Simulation summary

* monoclinic hafnia, Bᵢ defect, spin-polarized, total moment 1 μB at charge state -2 and 0 μB at charge state -3, not the lowest-energy structure but a metastable one at charge state -2: r²SCAN (remark: one charge is never the lowest (negative U); the host also self-traps holes; such values missed their lab check) emission FWHM at 0 K for hole capture in charge state -3 0.46 eV
* 4H-SiC (P63mc), interstitial B, net spin 0 μB at charge +1 and 1 μB at charge 0, in a metastable form at charge +1: r²SCAN (remark: one charge is never the lowest (negative U); such values missed their lab check) emission bandwidth at 0 K for electron capture by a center of charge +1 0.34 eV, emission FWHM at 0 K for hole capture in charge state 0 0.44 eV
* alpha-quartz silicon dioxide (P3₂21), (Hᵢ–Oᵢ) defect complex, spin-polarized, total moment 1 μB at charge state 0 and 0 μB at charge state -1, not the lowest-energy structure but a metastable one at charge state -1: DD-r2SCAN (remark: such values missed their lab check) emission bandwidth at 0 K for electron capture by a center of charge 0 0.68 eV, emission FWHM at 0 K for hole capture in charge state -1 0.68 eV
* zinc-blende SiGe (F-43m), interstitial W, an ordered alloy, net spin 1 μB at charge +1 and 0 μB at charge 0: HSE (remark: such values missed their lab check) emission bandwidth at 0 K for electron capture by a center of charge +1 0.09 eV, emission FWHM at 0 K for hole capture in charge state 0 0.10 eV